{"formula": "cubic InLaYAl", "sg": "F-43m", "xc": "GGA-PBEsol", "remark": "without LO-TO splitting", "highest phonon wavenumber at q = 0 (without LO–TO splitting) [cm^-1]": 209}